Simulation summary

the gas-phase reaction Ge(NMe2)(OiPr)3 → Ge(NMe2)(OiPr)2 + OiPr by r2SCAN-D4//PBE0-D3(BJ) (remark: not checked against measurements) => bond dissociation energy at 298 K (as an enthalpy) 345.4 kJ mol⁻¹
the gas-phase reaction PH2(tBu) → PH(tBu) + H by r2SCAN-D4//PBE0-D3(BJ) => bond dissociation energy at 298 K (as an enthalpy) 328.3 kJ mol⁻¹
the gas-phase reaction HfCl3(StBu) → HfCl3 + StBu by PBE0-D3(BJ) (remark: not checked against measurements) => bond dissociation energy at 298 K (as an enthalpy) 373.5 kJ mol⁻¹, reaction entropy ΔS_r (298 K, 1 bar) 175 J/(mol K)
gas-phase reaction AlH3(NH2Me) → AlH3 + MeNH2 by PBE0-D3(BJ) (remark: this method missed its lab check) => bond dissociation energy at 298 K (as an enthalpy) 131.4 kJ mol⁻¹, reaction entropy ΔS_r (298 K, 1 bar) 139 J/(mol K)
gas-phase reaction AsH2(SMe) → AsH2 + SMe by CCSD(T)//PBE0-D3(BJ) (remark: not checked against measurements) => bond dissociation energy at 298 K (as an enthalpy) 236.3 kJ mol⁻¹
gas-phase reaction SnCl3Br → SnCl2Br + Cl by CCSD(T)//PBE0-D3(BJ) => bond dissociation energy at 298 K (as an enthalpy) 343.3 kJ mol⁻¹
the gas-phase reaction Mn(C5Me5)2 → Mn(C5Me5) + C5Me5 by ωB97M-V//PBE0-D3(BJ) (remark: not checked against measurements; the functionals disagree widely) => bond dissociation energy at 298 K (as an enthalpy) 329.2 kJ mol⁻¹, Gibbs free energy change of the reaction at 298 K and 1 bar 254 kJ mol⁻¹, Gibbs free energy change of the reaction at 500 K and 1 bar 203 kJ mol⁻¹, Gibbs free energy change of the reaction at 700 K and 1 bar 154 kJ mol⁻¹
gas-phase reaction SnH3Me → SnH2Me + H by CCSD(T)//PBE0-D3(BJ) => bond dissociation energy at 298 K (as an enthalpy) 321.1 kJ mol⁻¹
gas-phase reaction SiH3(NMe2) → SiH3 + NMe2 by ωB97M-V//PBE0-D3(BJ) (remark: not checked against measurements) => bond dissociation energy at 298 K (as an enthalpy) 377.5 kJ mol⁻¹, Gibbs free energy change of the reaction at 298 K and 1 bar 327 kJ mol⁻¹, Gibbs free energy change of the reaction at 500 K and 1 bar 293 kJ mol⁻¹, Gibbs free energy change of the reaction at 700 K and 1 bar 259 kJ mol⁻¹
gas-phase reaction ZnMe2(PMe3) → ZnMe2 + PMe3 by r2SCAN-D4//PBE0-D3(BJ) (remark: not checked against measurements) => bond dissociation energy at 298 K (as an enthalpy) 30.3 kJ mol⁻¹
gas-phase reaction TeCl(SMe) → TeCl + SMe by ωB97M-V//PBE0-D3(BJ) (remark: not checked against measurements; spin-orbit coupling is treated only roughly) => bond dissociation energy at 298 K (as an enthalpy) 208.9 kJ mol⁻¹, Gibbs free energy change of the reaction at 298 K and 1 bar 167 kJ mol⁻¹, Gibbs free energy change of the reaction at 500 K and 1 bar 138 kJ mol⁻¹, Gibbs free energy change of the reaction at 700 K and 1 bar 109 kJ mol⁻¹
gas-phase reaction MoCl4(NMe2) → MoCl3(NMe2) + Cl by r2SCAN-D4//PBE0-D3(BJ) => bond dissociation energy at 298 K (as an enthalpy) 252.3 kJ mol⁻¹
gas-phase reaction WO2I2 → WOI2 + O by ωB97M(2)//PBE0-D3(BJ) (remark: not checked against measurements) => bond dissociation energy at 298 K (as an enthalpy) 687.0 kJ mol⁻¹
gas-phase reaction TaEtCl4 → TaCl4 + Et by PBE0-D3(BJ) => bond dissociation energy at 298 K (as an enthalpy) 207.4 kJ mol⁻¹, reaction entropy ΔS_r (298 K, 1 bar) 190 J/(mol K)
the gas-phase reaction Sn(OAc)2 → Sn(OAc) + OAc by ωB97M(2)//PBE0-D3(BJ) (remark: not checked against measurements) => bond dissociation energy at 298 K (as an enthalpy) 413.5 kJ mol⁻¹
gas-phase reaction SiH3(OtBu) → SiH2(OtBu) + H by ωB97M-V//PBE0-D3(BJ) in PySCF => bond dissociation energy at 298 K (as an enthalpy) 388.5 kJ mol⁻¹
gas-phase reaction CoCl2(NCMe) → CoCl2 + MeCN, NCMe: acetonitrile by CCSD(T)//PBE0-D3(BJ) => bond dissociation energy at 298 K (as an enthalpy) 82.5 kJ mol⁻¹
gas-phase reaction Cu(thd)2 → Cu(thd) + thd, thd: 2,2,6,6-tetramethyl-3,5-heptanedionato by ωB97M(2)//PBE0-D3(BJ) (remark: not checked against measurements) => bond dissociation energy at 298 K (as an enthalpy) 294.8 kJ mol⁻¹
the gas-phase reaction GaCl2(NMe2) → GaCl(NMe2) + Cl by r2SCAN-D4//PBE0-D3(BJ) (remark: not checked against measurements) => bond dissociation energy at 298 K (as an enthalpy) 417.8 kJ mol⁻¹
the gas-phase reaction NiCl2(NMe3) → NiCl2 + NMe3 by ωB97M-V//PBE0-D3(BJ) (remark: this method missed its lab check; unsure, as CCSD(T) disagrees) => bond dissociation energy at 298 K (as an enthalpy) 133.6 kJ mol⁻¹, Gibbs free energy change of the reaction at 298 K and 1 bar 92 kJ mol⁻¹, Gibbs free energy change of the reaction at 500 K and 1 bar 64 kJ mol⁻¹, Gibbs free energy change of the reaction at 700 K and 1 bar 36 kJ mol⁻¹
gas-phase reaction Co(thd)2 → Co(thd) + thd, thd: 2,2,6,6-tetramethyl-3,5-heptanedionato by PBE0-D3(BJ) (remark: not checked against measurements) => bond dissociation energy at 298 K (as an enthalpy) 456.0 kJ mol⁻¹, reaction entropy ΔS_r (298 K, 1 bar) 230 J/(mol K)
gas-phase reaction SnCl4(AsH3) → SnCl4 + AsH3 by r2SCAN-D4//PBE0-D3(BJ) (remark: not checked against measurements; a ligand is only loosely held) => bond dissociation energy at 298 K (as an enthalpy) 5.0 kJ mol⁻¹
the gas-phase reaction TiCp2F2 → TiCp2F + F by CCSD(T)//PBE0-D3(BJ) => bond dissociation energy at 298 K (as an enthalpy) 464.2 kJ mol⁻¹
gas-phase reaction SnMe3(CH2Ph) → SnMe3 + CH2Ph by PBE0-D3(BJ) => bond dissociation energy at 298 K (as an enthalpy) 235.2 kJ mol⁻¹, reaction entropy ΔS_r (298 K, 1 bar) 178 J/(mol K)
the gas-phase reaction ZrCl3(NH2) → ZrCl2(NH2) + Cl by PBE0-D3(BJ) (remark: not checked against measurements) => bond dissociation energy at 298 K (as an enthalpy) 478.2 kJ mol⁻¹, reaction entropy ΔS_r (298 K, 1 bar) 120 J/(mol K)
gas-phase reaction Ba(OH)2 → Ba(OH) + OH by r2SCAN-D4//PBE0-D3(BJ) (remark: not checked against measurements) => bond dissociation energy at 298 K (as an enthalpy) 434.6 kJ mol⁻¹
gas-phase reaction ZrCl4 → ZrCl3 + Cl by PBE0-D3(BJ) (remark: not checked against measurements) => bond dissociation energy at 298 K (as an enthalpy) 473.3 kJ mol⁻¹, reaction entropy ΔS_r (298 K, 1 bar) 144 J/(mol K)
gas-phase reaction Si(OMe)3(dmae) → Si(OMe)3 + dmae, dmae: 2-dimethylaminoethoxo by CCSD(T)//PBE0-D3(BJ) (remark: not checked against measurements) => bond dissociation energy at 298 K (as an enthalpy) 529.7 kJ mol⁻¹
gas-phase reaction Al(nPr)Cl2 → AlCl2 + nPr by ωB97M(2)//PBE0-D3(BJ) (remark: not checked against measurements) => bond dissociation energy at 298 K (as an enthalpy) 335.8 kJ mol⁻¹
gas-phase reaction RhCp(CO)(PMe3) → RhCp(CO) + PMe3 by r2SCAN-D4//PBE0-D3(BJ) (remark: not checked against measurements; the program warned about an electronic state; a ground state's spin is unsure) => bond dissociation energy at 298 K (as an enthalpy) 260.5 kJ mol⁻¹
gas-phase reaction Si3H8 → SiH(SiH3)2 + H by PBE0-D3(BJ) => bond dissociation energy at 298 K (as an enthalpy) 343.6 kJ mol⁻¹, reaction entropy ΔS_r (298 K, 1 bar) 124 J/(mol K)
gas-phase reaction VOBr3 → VOBr2 + Br by ωB97M-V//PBE0-D3(BJ) (remark: unsure, as CCSD(T) disagrees) => bond dissociation energy at 298 K (as an enthalpy) 219.9 kJ mol⁻¹, Gibbs free energy change of the reaction at 298 K and 1 bar 175 kJ mol⁻¹, Gibbs free energy change of the reaction at 500 K and 1 bar 145 kJ mol⁻¹, Gibbs free energy change of the reaction at 700 K and 1 bar 115 kJ mol⁻¹